Simulation summary

tetragonal zirconium dioxide(1 0 0) surface (slab thickness = 7.2 Å) was studied in PBE0@PBE, where its theoretical lowest direct band-gap energy E_dir equals 6.236 eV. Experiment gives ZrO2 (tetragonal, P42/nmc) a smallest direct gap of 5.87 eV (film, nanostructure, 5 nm layers in Al2O3 nanolaminate, Al2O3 absorption subtracted, optical transmission and reflection).